Simulation summary

## MoWO6 in P4mm, +1.2% biaxial strain in the (110) plane
CHGNet 0.3.0 (machine-learned potential) results
remark: doubtful: the cells may differ in a second way, such as a distortion that only some of them made, so their differences needn't come from the stated change
strain-induced change in total energy: 4.213 meV per atom

## CdGeSb₂Se₅ in P3m1, No. 156, biaxially strained by +1% in the (0001) plane
rev-vdW-DF2 results
strain-induced change in total energy: 1.328 meV per atom
average in-plane stress (σxx + σyy)/2 (tensile > 0): 0.899 GPa

## NaMnO₂ in P-1, No. 2, -0.5% uniaxial strain parallel to [001]
PBE+U results
remark: doubtful: it includes the strain energy of another functional's geometry
strain-induced change in total energy: 0.525 meV per atom

## ordered CuIn₀.₅Ga₀.₅O₂ in Pnnm, No. 58, biaxially strained by +1% in the (100) plane
PET-OMat-S+D3(BJ) (machine-learned potential) results
strain-induced change in total energy: 2.403 meV per atom
average in-plane stress (σxx + σyy)/2 (tensile > 0): 2.979 GPa

## TiN, biaxially strained by -3% in the (001) plane
MEAM (force field) results
strain-induced change in total energy: 41.64 meV per atom
average in-plane stress (σxx + σyy)/2 (tensile > 0): -25.09 GPa

## Ti₂MoVSi₄ in Pmm2, No. 25, biaxially strained by +3% in the (010) plane
PET-OMAD-S (machine-learned potential) results
strain-induced change in total energy: 13.49 meV per atom
average in-plane stress (σxx + σyy)/2 (tensile > 0): 4.533 GPa

## ZnSe, -4.5% biaxial strain parallel to (001), zero out-of-plane strain
PET-MAD-S 1.6 (machine-learned potential) results
strain-induced change in total energy: 42.50 meV per atom
average in-plane stress (σxx + σyy)/2 (tensile > 0): -7.388 GPa

## ordered PbS₀.₅Te₀.₅ in C2/m, No. 12, -1.5% uniaxial strain parallel to [001]
PET-OMat-S (machine-learned potential) results
strain-induced change in total energy: 0.916 meV per atom
uniaxial stress (+ tensile, − compressive): -0.627 GPa

## 312 MAX phase Ti₃C₂Ge, biaxially strained by -1.5% in the (0001) plane
MACE-MPA-0 (machine-learned potential) results
strain-induced change in total energy: 7.940 meV per atom
average in-plane stress (σxx + σyy)/2 (tensile > 0): -7.065 GPa

## Sn₃STe₂ in P-3m1, No. 164, -2% uniaxial strain parallel to [0001]
DFT (PBEsol) results
strain-induced change in total energy: 1.599 meV per atom
uniaxial stress (+ tensile, − compressive): -0.885 GPa

## GeSi₂O₆ in C2, No. 5, biaxially strained by +1% in the (001) plane
rigid-ion Morse (force field) results
strain-induced change in total energy: 0.627 meV per atom
average in-plane stress (σxx + σyy)/2 (tensile > 0): 0.722 GPa

## beta-quartz SiO₂, biaxially strained by -1.5% in the (11-20) plane
PBE+D3(BJ) results
strain-induced change in total energy: 3.517 meV per atom
average in-plane stress (σxx + σyy)/2 (tensile > 0): -2.728 GPa

## SnSSe in P3m1, +2.4% biaxial strain in the (0001) plane, other dimensions held
r2SCAN+D3(BJ) results
strain-induced change in total energy: 12.69 meV per atom
average in-plane stress (σxx + σyy)/2 (tensile > 0): 3.329 GPa

## ordered Hf₀.₂₅Zr₀.₇₅O₂ in P-4m2, No. 115, biaxially strained by +0.5% in the (001) plane
PET-OMat-S (machine-learned potential) results
strain-induced change in total energy: 0.963 meV per atom
average in-plane stress (σxx + σyy)/2 (tensile > 0): 2.669 GPa

## 2H-AgGaO₂, biaxially strained by -3.6% in the (0001) plane
PET-MAD-S 1.6+D3(BJ) (machine-learned potential) results
strain-induced change in total energy: 33.93 meV per atom
average in-plane stress (σxx + σyy)/2 (tensile > 0): -13.80 GPa

## ordered Sn₀.₂₅Si₀.₇₅C in P-43m, No. 215, biaxially strained by -0.5% in the (111) plane
GFN1-xTB (tight binding) results
strain-induced change in total energy: 0.797 meV per atom
average in-plane stress (σxx + σyy)/2 (tensile > 0): -2.232 GPa

## B2 NiMn in Pm-3m, +3% shear strain between [001] and [110]
PET-OMat-S (machine-learned potential) results
strain-induced change in total energy: 3.396 meV per atom
shear stress τ: 2.950 GPa

## ordered Sn₀.₅Si₀.₅O₂ in Cmmm, No. 65, biaxially strained by +1.6% in the (100) plane
CHGNet 0.3.0+D3(BJ) (machine-learned potential) results
strain-induced change in total energy: 6.793 meV per atom
average in-plane stress (σxx + σyy)/2 (tensile > 0): 6.376 GPa

## anatase HfO₂ in I4₁/amd, No. 141, biaxially strained by +0.5% in the (001) plane
vdW-DF results
strain-induced change in total energy: 0.675 meV per atom
average in-plane stress (σxx + σyy)/2 (tensile > 0): 1.415 GPa

## Li₂Zn₃Te₄ in P-43m, No. 215, biaxially strained by -1.6% in the (111) plane
PET-MAD-S 1.6 (machine-learned potential) results
strain-induced change in total energy: 2.867 meV per atom
average in-plane stress (σxx + σyy)/2 (tensile > 0): -1.164 GPa

## Ba₃B₂As₄ in P2₁2₁2₁, No. 19, biaxially strained by -1% in the (010) plane
SevenNet-l3i5+D3(BJ) (machine-learned potential) results
strain-induced change in total energy: 0.804 meV per atom
average in-plane stress (σxx + σyy)/2 (tensile > 0): -0.434 GPa

## LiNbO₃ in Pna2₁, No. 33, biaxially strained by +2.4% in the (001) plane
RPBE results
remark: doubtful: it includes the strain energy of another functional's geometry
strain-induced change in total energy: -4.811 meV per atom

## AgCu₂Sn in Pmm2, No. 25, -2.25% uniaxial deformation along [001], cell otherwise fixed
DFT (PBEsol) results
strain-induced change in total energy: 3.925 meV per atom
uniaxial stress (+ tensile, − compressive): -3.561 GPa

## ordered Hf₀.₅Zr₀.₅O₂ in P-4m2, No. 115, biaxially strained by -2.25% in the (001) plane
DFT (PBEsol) results
strain-induced change in total energy: 21.74 meV per atom
average in-plane stress (σxx + σyy)/2 (tensile > 0): -14.20 GPa